Relaxed structures from a DFT study of an O vacancy near the interface of orthorhombic Hf0.5Zr0.5O2(100) on amorphous Al2O3

They can include metastable forms and reference structures, such as a clean host or a free molecule. Learned potentials proposed many of the starting structures, and made any amorphous part.

A periodic cell (Al54Hf25O180Zr25), relaxed in HSE06:
284
Lattice="11.3069 0 0 0.0483 11.343 0 0 0 24.4208" pbc="T T T"
O 6.349 1.39 0.137
O 4.476 10.737 0.069
O 1.276 3.445 0.172
O 3.623 8.162 0.16
O 4.649 4.342 0.304
O 6.854 8.587 0.306
O 10.02 10.122 0.366
O 10.913 6.524 0.519
O 9.11 2.217 0.551
O 1.888 11.036 0.634
Zr 6.471 10.777 0.839
Zr 8.797 4.242 1.101
Zr 4.104 6.347 1.086
Zr 1.916 1.72 1.155
Zr 11.107 8.46 1.214
Hf 0.976 5.115 1.425
Hf 9.937 0.587 1.52
Hf 5.561 2.887 1.463
Hf 3.284 9.713 1.455
Hf 7.656 7.401 1.68
O 3.781 1.792 1.866
O 6.016 6.26 2.005
O 8.162 10.915 1.966
O 10.569 4.057 2.068
O 1.55 8.577 2.057
O 0.439 1.146 2.508
O 7.328 3.41 2.51
O 2.738 5.638 2.517
O 9.485 7.987 2.477
O 5.125 10.171 2.471
O 8.398 5.685 2.732
O 6.04 1.251 2.82
O 1.588 3.418 2.766
O 3.86 7.963 2.763
O 10.633 10.264 2.829
O 4.894 4.017 3.146
O 0.365 6.396 3.104
O 9.408 1.711 3.227
O 7.149 8.592 3.247
O 2.69 10.873 3.188
Zr 4.353 0.623 3.755
Zr 11.121 2.881 3.77
Zr 6.583 5.119 3.781
Zr 2.107 7.426 3.789
Zr 8.877 9.727 3.782
Hf 7.571 1.831 4.087
Hf 3.074 4.088 4.088
Hf 9.894 6.365 4.104
Hf 5.31 8.662 4.111
Hf 0.855 10.904 4.11
O 3.204 2.037 4.627
O 5.452 6.584 4.619
O 10.017 4.346 4.666
O 0.958 8.864 4.66
O 7.751 11.13 4.678
O 0.17 1.29 5.131
O 6.945 3.563 5.132
O 2.429 5.824 5.109
O 9.237 8.117 5.119
O 4.706 10.393 5.152
O 8.104 5.848 5.349
O 5.836 1.294 5.432
O 1.328 3.554 5.4
O 3.58 8.117 5.394
O 10.376 10.383 5.418
O 8.863 2.055 5.837
O 4.354 4.295 5.814
O 11.146 6.581 5.812
O 6.602 8.848 5.846
O 2.107 11.101 5.855
Zr 1.961 1.802 6.412
Zr 8.747 4.101 6.404
Zr 4.244 6.351 6.392
Zr 11.02 8.64 6.415
Zr 6.518 10.897 6.431
Hf 9.99 0.634 6.733
Hf 5.495 2.88 6.746
Hf 0.976 5.142 6.726
Hf 7.777 7.427 6.717
Hf 3.274 9.696 6.765
O 6.089 6.261 7.231
O 3.787 1.736 7.318
O 10.583 4 7.303
O 1.546 8.596 7.306
O 8.331 10.839 7.333
O 0.466 1.13 7.732
O 7.265 3.423 7.737
O 2.749 5.681 7.689
O 9.546 7.96 7.774
O 5.059 10.213 7.825
O 8.458 5.684 7.981
O 3.913 7.962 8.011
O 10.662 10.214 8.028
O 6.146 1.161 8.07
O 1.62 3.407 8.056
O 9.419 1.779 8.487
O 4.912 4 8.483
O 0.401 6.297 8.453
O 7.19 8.521 8.463
O 2.705 10.818 8.509
Zr 6.643 5.162 9.009
Zr 2.142 7.384 9.012
Zr 4.401 0.585 9.072
Zr 11.121 2.874 9.053
Zr 8.863 9.714 9.097
Hf 0.841 10.816 9.306
Hf 7.626 1.845 9.432
Hf 3.12 4 9.376
Hf 9.903 6.393 9.361
Hf 5.405 8.58 9.418
O 5.404 6.539 9.826
O 0.959 8.812 9.928
O 3.214 1.974 9.956
O 10.089 4.37 10.001
O 7.738 11.172 9.995
O 2.485 5.735 10.231
O 0.221 1.2 10.294
O 7.056 3.596 10.33
O 9.323 8.119 10.424
O 8.087 5.89 10.546
O 4.763 10.339 10.524
O 10.33 10.437 10.637
O 5.758 1.35 10.745
O 1.323 3.487 10.726
O 3.553 8.063 10.67
O 6.806 8.905 11.013
O 8.907 2.023 11.173
O 4.389 4.237 11.229
O 11.142 6.615 11.179
O 2.13 10.93 11.202
Zr 1.876 1.558 11.539
Zr 4.12 6.279 11.641
Zr 8.628 4.163 11.663
Zr 11.078 8.757 11.658
Zr 6.527 10.862 11.726
Hf 0.804 5.053 11.904
Hf 7.892 7.42 11.97
Hf 3.408 9.538 12.129
Hf 10.011 0.613 12.196
Hf 5.33 2.733 12.246
O 5.917 6.85 12.339
O 10.448 4.128 12.659
O 2.366 5.939 12.721
O 8.453 10.683 12.73
O 3.416 1.994 12.764
O 1.521 8.54 12.794
O 0.386 1.653 12.933
O 7.11 3.375 12.971
O 8.315 5.709 13.102
O 9.692 8.087 13.134
O 11.138 10.357 13.113
O 6.12 0.911 13.245
O 5.22 9.792 13.185
O 3.83 7.708 13.438
O 7.402 8.258 13.837
O 9.429 1.974 13.918
O 1.36 3.903 13.889
Al 5.642 7.797 13.9
O 2.889 10.437 13.916
Al 10.966 2.992 13.952
O 4.418 3.821 14.135
Al 2.123 7.158 14.053
Al 8.683 9.507 14.102
Al 2.887 2.946 14.169
Al 1.217 9.906 14.2
Al 7.912 2.716 14.382
O 0.321 6.376 14.472
Al 10.19 7.358 14.749
Al 7.689 5.745 14.757
O 5.935 6.081 14.789
Al 6.413 0.324 14.876
Al 4.225 9.929 15.031
Al 4.478 5.184 15.22
O 2.762 5.819 15.35
O 1.599 8.419 15.293
O 7.8 10.552 15.293
O 8.096 4.14 15.415
Al 0.978 4.975 15.418
O 10.049 9.057 15.405
O 7 1.809 15.538
O 2.325 2.143 15.516
O 5.294 8.518 15.501
O 10.816 3.878 15.59
O 0.792 10.973 15.634
O 8.934 6.598 15.738
O 5.084 11.289 15.835
Al 1.681 0.919 16.462
O 3.251 9.903 16.545
Al 11.034 9.964 16.589
Al 9.373 3.986 16.653
O 4.448 4.899 16.973
Al 6.133 8.135 17.016
Al 2.217 8.612 16.962
Al 8.23 10.301 16.993
Al 7.33 1.968 17.243
O 1.179 5.236 17.244
O 9.083 2.324 17.267
O 7.868 8.623 17.346
O 6.662 6.444 17.409
O 9.843 10.917 17.449
Al 2.931 5.659 17.539
Al 4.353 10.96 17.518
O 0.504 1.455 17.691
Al 8.554 6.856 17.696
O 7.319 0.273 17.813
O 2.828 0.662 17.782
O 3.087 7.378 17.826
O 0.713 9.137 17.8
Al 5.946 4.865 17.937
O 6.459 3.22 17.952
O 8.992 5.051 17.993
O 5.314 9.346 17.97
Al 10.162 1.23 18.163
O 10.333 7.124 18.277
Al 0.222 5.835 18.63
O 5.074 0.202 19.044
Al 1.684 1.122 19.098
O 3.096 5.337 19.339
Al 11.334 8.325 19.298
Al 6.904 0.031 19.546
O 1.2 6.988 19.544
O 1.648 2.852 19.746
O 5.856 4.949 19.693
O 7.996 6.755 19.684
Al 4.971 9.196 19.67
O 10.167 2.074 19.766
O 10.833 4.707 19.792
O 0.533 11.219 19.839
Al 3.052 7.236 19.856
Al 9.028 5.122 19.972
O 5.006 7.451 19.995
O 3.199 9.197 19.954
O 8.737 0.135 20.111
O 9.78 8.95 20.077
O 4.419 2.799 20.269
Al 3.034 3.862 20.262
O 2.775 0.565 20.391
O 6.786 1.601 20.356
Al 0.056 3.166 20.412
Al 6.242 3.342 20.423
O 8.113 3.678 20.383
O 6.43 9.919 20.406
Al 4.458 1.032 20.465
Al 6.357 6.434 20.463
Al 10.303 10.629 20.571
Al 8.574 1.931 20.663
Al 1.998 10.329 20.745
O 0.764 8.997 20.927
Al 8.855 7.734 21.072
O 9.377 6.072 21.545
O 3.097 7.102 21.841
O 7.374 8.231 21.948
O 4.894 0.142 21.964
O 2.479 4.309 21.958
O 0.186 2.789 22.14
O 6.653 5.791 22.081
Al 6.187 9.825 22.168
O 6.03 3.251 22.264
O 10.471 10.774 22.325
Al 0.256 8.202 22.387
O 8.717 2.011 22.454
O 0.432 6.452 22.492
O 2.134 10.687 22.5
Al 2.088 5.93 22.672
O 9.775 8.261 22.706
Al 4.283 8.018 22.906
Al 1.768 3.009 22.953
Al 3.557 0.156 23.13
Al 10.041 6.031 23.25
Al 9.189 9.921 23.237
Al 7.192 2.373 23.326
Al 5.816 4.717 23.312
Al 6.972 7.17 23.3
O 7.506 10.56 23.257
Al 10.189 2.487 23.448
O 2.811 1.73 23.511
Al 0.69 10.812 23.607
O 5.271 6.561 23.738
O 9.926 4.294 23.757
O 0.743 8.976 23.855
O 11.235 1.102 24.226
O 8.301 6.377 24.328
O 7.071 3.864 24.382
O 2.335 5.844 24.407

A periodic cell (Al108Hf50O361Zr50, charge +2), relaxed in HSE06:
569
Lattice="11.3553 11.343 0 -11.2586 11.343 0 0 0 24.4208" pbc="T T T"
O 7.906 8.625 0.004
O -4.182 15.084 0.005
O 1.425 3.41 0.149
O -7.725 8.151 0.108
O 3.509 8.261 0.109
O -3.844 8.748 0.144
O -6.838 10.717 0.088
O 4.546 10.757 0.088
O 6.301 12.96 0.085
O 7.138 15.381 0.139
O -2.672 6.132 0.202
O 5.882 7.303 0.153
O -5.069 12.784 0.171
O 1.362 14.743 0.166
O -6.537 15.814 0.219
O 4.706 15.856 0.208
O -1.123 9.959 0.366
O 10.157 10.15 0.416
O 1.891 10.95 0.399
O -2.314 13.444 0.434
O -0.143 6.433 0.49
O -9.496 10.981 0.52
O 8.978 13.554 0.473
O -0.346 17.771 0.482
Zr 4.224 6.447 0.975
Zr -4.887 10.963 0.968
Zr 6.39 11.181 1.026
Zr -9.338 12.994 1.138
Zr 1.942 13.002 1.117
Zr -2.472 15.59 1.072
Zr 4.142 17.717 1.059
Zr -2.426 4.279 1.208
Zr -0.182 19.637 1.229
Zr -0.214 8.226 1.299
Hf 1.136 5.073 1.403
Hf 1.037 16.407 1.415
Hf -3.799 7.213 1.513
Hf -8.069 9.717 1.467
Hf 3.302 9.757 1.506
Hf -1.375 11.912 1.545
Hf -5.689 14.3 1.501
Hf 5.575 14.418 1.47
Hf 9.938 11.999 1.577
Hf -3.728 18.677 1.555
O -7.475 13.141 1.815
O 3.815 13.184 1.772
O -3.119 10.903 1.939
O 8.165 10.977 1.936
O -0.698 15.336 2.016
O 1.562 19.933 2.044
O -0.627 4.077 2.079
O 1.544 8.655 2.052
O 5.955 6.09 2.172
O -5.417 6.179 2.246
O -1.859 7.916 2.438
O 0.44 1.171 2.509
O 2.833 5.684 2.494
O -6.228 10.188 2.472
O 5.107 10.277 2.503
O 0.47 12.457 2.457
O -3.919 14.747 2.549
O 2.797 16.984 2.507
O -1.807 19.329 2.461
O 7.349 14.773 2.586
O -7.477 7.996 2.738
O 3.893 8.04 2.716
O -5.196 12.536 2.75
O 6.094 12.597 2.696
O -2.874 17.058 2.683
O 1.653 3.426 2.774
O -2.963 5.692 2.81
O 1.617 14.764 2.767
O -0.758 10.284 2.885
O -0.718 21.706 2.898
O 0.378 6.491 3.044
O 0.385 17.772 3.029
O -4.213 8.549 3.101
O 7.08 8.596 3.095
O -8.66 10.933 3.119
O 2.65 10.981 3.108
O -1.866 13.073 3.186
O 9.45 13.17 3.203
O -6.356 15.257 3.216
O 4.904 15.302 3.203
Zr -2.511 9.654 3.731
Zr -6.919 11.974 3.748
Zr -0.131 2.915 3.791
Zr 2.139 7.443 3.765
Zr 8.825 9.694 3.754
Zr 4.39 12.009 3.755
Zr -0.157 14.223 3.76
Zr -4.662 16.473 3.833
Zr 2.139 18.776 3.785
Zr -4.732 5.139 3.88
Hf 3.098 4.102 4.107
Hf -1.42 6.375 4.093
Hf -5.989 8.645 4.101
Hf 5.323 8.675 4.13
Hf -10.493 10.916 4.118
Hf 0.807 10.891 4.106
Hf -3.69 13.177 4.095
Hf 7.616 13.217 4.097
Hf 3.088 15.44 4.107
Hf -1.396 17.73 4.07
O -3.561 11.12 4.638
O 7.724 11.148 4.624
O -8.063 13.375 4.629
O 3.218 13.388 4.615
O -1.258 15.695 4.627
O 0.988 20.215 4.635
O -1.279 4.354 4.663
O -5.856 6.626 4.713
O 5.462 6.624 4.669
O 0.977 8.863 4.651
O 0.151 1.302 5.134
O 2.426 5.846 5.101
O -2.081 8.103 5.096
O -6.612 10.391 5.122
O 4.687 10.418 5.133
O 0.2 12.629 5.102
O 2.447 17.181 5.107
O -2.052 19.462 5.097
O -4.314 14.884 5.169
O 6.983 14.896 5.194
O -3.157 17.189 5.339
O 1.337 3.563 5.401
O -3.198 5.836 5.385
O -7.755 8.127 5.38
O 3.58 8.137 5.38
O 10.374 10.377 5.449
O -5.434 12.637 5.396
O 5.855 12.662 5.371
O 1.353 14.9 5.4
O -0.91 10.365 5.452
O -0.16 6.581 5.796
O -4.669 8.866 5.793
O 6.635 8.882 5.8
O -9.204 11.106 5.832
O 2.102 11.105 5.827
O -2.39 13.389 5.811
O 8.896 13.389 5.824
O -6.9 15.657 5.834
O 4.388 15.656 5.822
O -0.126 17.929 5.775
Zr -2.555 4.096 6.428
Zr 4.237 6.37 6.406
Zr -0.285 8.632 6.415
Zr -4.793 10.898 6.409
Zr 6.508 10.926 6.41
Zr -9.298 13.144 6.418
Zr 1.991 13.143 6.406
Zr -2.516 15.439 6.403
Zr 4.273 17.712 6.416
Zr -0.25 19.98 6.413
Hf 0.974 5.154 6.729
Hf -3.54 7.427 6.724
Hf -1.277 11.96 6.729
Hf 10.031 11.974 6.739
Hf 1.002 16.494 6.721
Hf -3.493 18.774 6.72
Hf -8.046 9.703 6.752
Hf 3.258 9.711 6.76
Hf -5.761 14.223 6.751
Hf 5.531 14.238 6.755
O 6.082 6.275 7.244
O -0.717 4.004 7.302
O -5.229 6.275 7.255
O 1.541 8.608 7.31
O -2.989 10.839 7.32
O 8.312 10.848 7.316
O -7.473 13.078 7.308
O 3.824 13.079 7.299
O -0.688 15.345 7.29
O 1.579 19.949 7.295
O 0.464 1.127 7.733
O 2.743 5.685 7.699
O 0.503 12.464 7.716
O -3.989 14.766 7.747
O 2.771 17.022 7.695
O -1.772 7.958 7.762
O -6.254 10.212 7.797
O 5.056 10.221 7.8
O 7.31 14.769 7.758
O -1.731 19.307 7.759
O -2.854 5.683 7.991
O -7.411 7.964 8.002
O 3.905 7.97 8.01
O -0.659 10.21 8.044
O 6.187 12.513 8.039
O -2.81 17.031 7.973
O -0.615 21.562 8.038
O 1.62 3.408 8.058
O -5.116 12.506 8.055
O 1.651 14.747 8.051
O 0.396 6.311 8.445
O -4.129 8.532 8.448
O 7.174 8.529 8.447
O 0.426 17.656 8.434
O -8.61 10.823 8.496
O 2.699 10.825 8.502
O -1.849 13.12 8.477
O 9.462 13.133 8.479
O -6.347 15.339 8.487
O 4.948 15.346 8.482
Zr -4.672 5.165 9.018
Zr 2.139 7.387 9.021
Zr -0.15 14.21 9.049
Zr -4.622 16.505 9.015
Zr 2.172 18.729 9.01
Zr -0.185 2.873 9.057
Zr -2.452 9.714 9.095
Zr 8.85 9.718 9.091
Zr -6.863 11.926 9.062
Zr 4.444 11.93 9.061
Hf -10.474 10.82 9.306
Hf 0.834 10.81 9.306
Hf 3.117 4.005 9.382
Hf -1.407 6.394 9.36
Hf -5.912 8.577 9.411
Hf 5.397 8.58 9.422
Hf -3.639 13.189 9.43
Hf 7.664 13.198 9.426
Hf 3.148 15.346 9.372
Hf -1.37 17.736 9.36
O -5.916 6.542 9.829
O 5.398 6.541 9.835
O 0.96 8.812 9.934
O 3.256 13.315 9.945
O 0.997 20.159 9.921
O -1.22 4.372 9.994
O -3.575 11.172 9.987
O 7.728 11.178 9.98
O -8.044 13.318 9.951
O -1.178 15.714 9.992
O 2.472 5.739 10.246
O 2.508 17.081 10.232
O 0.212 1.203 10.3
O 0.268 12.54 10.282
O -4.215 14.936 10.338
O 7.089 14.941 10.339
O -1.989 8.119 10.419
O -1.949 19.465 10.417
O -3.224 5.888 10.546
O -6.551 10.335 10.508
O 4.757 10.342 10.52
O -3.181 17.232 10.546
O -0.976 10.434 10.643
O 10.32 10.439 10.634
O 1.325 3.488 10.729
O -7.769 8.061 10.658
O 3.552 8.066 10.687
O -5.507 12.688 10.739
O 5.802 12.696 10.724
O 1.364 14.827 10.721
O -4.512 8.899 11.004
O 6.797 8.905 11.009
O -0.161 6.616 11.177
O -9.183 10.935 11.189
O 2.126 10.926 11.212
O -2.353 13.365 11.166
O 8.951 13.373 11.161
O -6.876 15.586 11.234
O 4.417 15.582 11.224
O -0.128 17.957 11.172
Zr -9.379 12.907 11.542
Zr 1.921 12.9 11.533
Zr 4.153 17.622 11.636
Zr -2.674 4.161 11.655
Zr 4.122 6.282 11.657
Zr -0.229 8.756 11.662
Zr -4.786 10.86 11.719
Zr 6.525 10.866 11.714
Zr -2.634 15.506 11.662
Zr -0.194 20.101 11.652
Hf 0.819 5.063 11.902
Hf 0.846 16.395 11.895
Hf -3.425 7.417 11.961
Hf -3.377 18.763 11.975
Hf -7.914 9.539 12.109
Hf 3.411 9.545 12.146
Hf -1.258 11.946 12.189
Hf 10.061 11.96 12.181
Hf -5.927 14.078 12.238
Hf 5.37 14.079 12.229
O -5.399 6.839 12.336
O 5.91 6.855 12.357
O -0.845 4.137 12.652
O 2.374 5.937 12.749
O -2.86 10.664 12.703
O 8.447 10.69 12.716
O -0.811 15.463 12.654
O 2.403 17.275 12.726
O 1.522 8.542 12.809
O -7.841 13.339 12.77
O 3.46 13.322 12.761
O 1.559 19.884 12.78
O 0.387 1.652 12.933
O 0.425 12.979 12.926
O -4.154 14.727 12.969
O 7.147 14.729 12.958
O -2.987 5.705 13.097
O -1.622 8.073 13.126
O -0.184 10.346 13.127
O -2.944 17.053 13.102
O -1.571 19.434 13.135
O -0.132 21.704 13.108
O -6.1 9.794 13.173
O 5.223 9.807 13.209
O -5.122 12.261 13.24
O 6.158 12.263 13.227
O -7.49 7.708 13.426
O 3.834 7.719 13.472
O -3.912 8.246 13.834
O 7.398 8.268 13.836
O -1.882 1.986 13.904
Al -0.343 2.995 13.943
O 1.369 3.883 13.919
Al -5.676 7.794 13.885
Al 5.646 7.797 13.934
O -8.428 10.444 13.892
O 2.89 10.435 13.94
O -1.847 13.306 13.915
Al -0.3 14.316 13.939
O 1.413 15.22 13.893
Al 2.157 18.505 14.043
Al 2.132 7.162 14.074
Al -2.626 9.499 14.077
Al 8.68 9.515 14.086
O 4.462 15.142 14.133
Al 2.902 2.928 14.195
Al 1.216 9.902 14.202
Al 2.934 14.254 14.182
O -6.829 15.155 14.157
Al 1.258 21.263 14.184
Al -3.36 14.059 14.379
Al 7.95 14.057 14.355
O 0.33 6.378 14.488
O 0.362 17.712 14.472
Al -3.634 5.734 14.735
Al -1.13 7.337 14.737
O -5.381 6.08 14.791
O 5.942 6.084 14.806
Al -3.564 17.083 14.761
Al -1.074 18.707 14.755
Al -4.85 11.692 14.877
Al 6.44 11.66 14.853
Al -7.082 9.937 14.992
Al 4.227 9.931 15.053
Al 4.529 16.507 15.208
Al 4.508 5.164 15.254
O 1.612 8.422 15.313
O -3.514 10.561 15.251
O 7.792 10.561 15.275
O 1.621 19.77 15.276
O -3.246 4.131 15.413
Al 0.977 4.963 15.42
O 2.779 5.802 15.395
O -1.274 9.032 15.399
O -3.153 15.476 15.416
Al 1.016 16.297 15.399
O 2.815 17.153 15.36
O -1.223 20.416 15.406
O -6.03 8.515 15.48
O 5.311 8.535 15.546
O 7.04 13.147 15.506
O 2.388 13.453 15.544
O -0.51 3.89 15.584
O -10.511 10.99 15.625
O 0.794 10.953 15.647
O -4.305 13.193 15.552
O -8.88 13.465 15.56
O -0.437 15.183 15.578
O -2.383 6.567 15.736
O -2.338 17.956 15.735
O -6.239 11.3 15.812
O 5.082 11.301 15.857
O -8.066 9.915 16.509
Al -9.56 12.247 16.491
Al 1.71 12.245 16.49
Al -1.954 4.009 16.631
Al -0.284 9.937 16.577
O 3.288 9.889 16.594
Al -1.868 15.289 16.639
Al -0.222 21.323 16.572
Al -3.093 10.285 16.939
Al 2.254 19.97 16.932
O 4.479 4.899 17.015
Al -5.194 8.114 16.986
Al 2.223 8.616 16.98
Al 8.256 10.303 16.957
O 4.502 16.21 16.963
Al 6.152 8.173 17.064
O 1.173 5.205 17.245
Al 7.386 13.327 17.191
O 1.22 16.553 17.22
O -2.22 2.345 17.253
O -3.457 8.606 17.313
Al -3.967 13.358 17.259
O -2.203 13.644 17.284
O -4.674 6.426 17.436
O 7.886 8.645 17.36
O -1.489 10.872 17.426
O 9.85 10.938 17.435
O -4.607 17.818 17.435
Al 2.929 5.65 17.504
Al -6.963 10.956 17.484
Al 4.348 10.99 17.546
Al 2.97 16.992 17.468
O 0.52 1.433 17.722
Al -2.775 6.851 17.662
O -3.968 11.617 17.732
O 0.506 12.731 17.716
Al -2.7 18.19 17.702
O 3.092 7.366 17.824
O 0.703 9.126 17.807
O 7.398 11.64 17.789
O -8.444 11.962 17.845
O 2.832 11.975 17.844
O 3.116 18.714 17.769
O 0.77 20.517 17.793
O -5.972 9.371 17.918
Al 5.988 16.153 17.941
O -2.388 5.043 17.999
O 6.468 14.492 17.976
Al -5.317 16.278 18.049
O -2.216 16.375 17.956
Al -1.141 1.245 18.13
O 5.42 9.429 18.086
O -4.802 14.604 18.067
O -1.001 7.095 18.248
Al -1.154 12.509 18.183
O -0.908 18.484 18.209
Al 0.194 5.799 18.607
Al 0.253 17.178 18.582
O -6.21 11.533 19.026
O 5.13 11.734 19.018
Al 1.647 12.435 19.131
Al -9.586 12.431 19.155
O 3.116 5.34 19.332
Al 0.016 8.28 19.27
O 3.149 16.692 19.299
Al 0.062 19.673 19.253
Al -4.348 11.356 19.438
Al 6.9 11.369 19.448
O 1.179 6.948 19.507
O 1.235 18.341 19.496
Al -6.333 9.221 19.605
O -3.202 18.035 19.613
O 1.67 2.837 19.748
O -3.382 6.772 19.731
O 1.713 14.185 19.744
O 5.922 16.247 19.715
Al 3.072 18.589 19.747
O -1.12 2.024 19.765
O -0.519 4.666 19.761
Al 3.037 7.237 19.805
O -8.112 9.198 19.843
O 3.21 9.203 19.816
Al 5.001 9.166 19.768
O -1.057 13.399 19.753
O -0.409 16.061 19.777
O -5.322 16.357 19.829
Al -2.338 5.049 19.943
O -6.363 7.473 19.878
O -10.758 11.205 19.94
O 0.5 11.153 19.927
Al -2.234 16.428 19.911
O -2.474 11.426 20.005
O 4.954 7.453 20.086
O 8.756 11.431 20.14
O -1.479 20.262 20.052
Al 3.068 3.855 20.23
O -1.484 8.806 20.177
O -3.235 3.541 20.267
O -4.419 12.898 20.255
O -6.795 14.151 20.252
O -3.101 14.973 20.333
Al 3.067 15.247 20.257
Al 0.065 3.148 20.398
Al -5.059 6.452 20.357
O -4.874 9.944 20.354
Al -6.797 12.398 20.432
Al 4.375 12.46 20.435
O 4.487 14.206 20.384
Al 0.106 14.519 20.396
Al -4.94 14.654 20.356
O -8.488 11.894 20.513
O 2.744 11.891 20.456
O 6.3 10.116 20.599
Al -1.053 10.524 20.643
Al -2.651 13.237 20.613
Al 6.303 14.692 20.567
Al 6.35 6.533 20.692
Al 2.028 10.243 20.672
Al -9.269 10.254 20.729
Al 10.296 10.567 20.652
O 6.817 12.741 20.714
Al 8.674 13.212 20.686
O 0.806 8.93 20.922
O 0.799 20.332 20.932
Al -2.401 18.992 21.007
Al -2.482 7.623 21.13
O -2.073 5.918 21.571
O -1.98 17.291 21.552
O 7.245 7.889 21.688
O 3.019 18.531 21.815
O 2.545 4.257 21.936
O 2.835 7.235 21.858
O 2.494 15.677 21.941
Al 6.494 11.249 21.962
O -6.258 11.602 21.953
O 0.22 2.757 22.121
O -4.958 6.27 22.101
O -3.58 8.671 22.073
Al -4.984 10.278 22.092
O 4.863 11.846 22.055
O 0.242 14.094 22.114
O -5.026 14.418 22.232
Al 0.147 8.022 22.266
O 0.388 6.266 22.401
O -8.576 10.097 22.425
O 2.749 10.153 22.355
O -0.985 10.475 22.404
O 10.384 10.681 22.42
O -2.458 13.26 22.37
O 8.831 13.416 22.432
O 6.364 14.884 22.355
O -5.106 17.212 22.395
O 0.412 17.75 22.449
Al 0.205 19.508 22.35
Al 2.066 5.84 22.62
O -6.043 8.899 22.562
O -1.565 19.545 22.615
Al 2.085 17.288 22.65
Al -7.752 8.555 22.802
Al 1.805 2.946 22.904
O -1.477 7.924 22.922
Al 1.799 14.353 22.921
Al -4.766 7.79 23.13
Al 2.676 8.55 23.056
Al -7.611 11.455 23.103
Al 3.577 11.471 23.216
Al -1.254 17.246 23.22
Al -1.29 5.966 23.295
Al 7.097 7.201 23.305
O -3.84 10.89 23.339
O 7.522 10.866 23.293
Al -5.367 15.766 23.284
Al -1.084 2.484 23.437
Al -2.457 9.545 23.399
O -8.514 12.922 23.401
O 2.72 12.98 23.429
Al -3.885 13.511 23.44
Al -1.073 13.75 23.4
Al 6.089 16.348 23.438
Al 8.978 9.727 23.471
Al 7.479 13.929 23.526
O 0.948 8.817 23.634
O -1.305 4.218 23.804
Al 0.281 10.625 23.78
O -1.292 15.517 23.752
O 0.762 20.242 23.817
Al 0.359 22.053 23.842
O -0.118 12.374 24.222
O -0.139 1.151 24.289
O 2.447 5.86 24.333
O -2.907 17.458 24.301
O -5.383 6.703 24.375
O 2.358 17.194 24.387
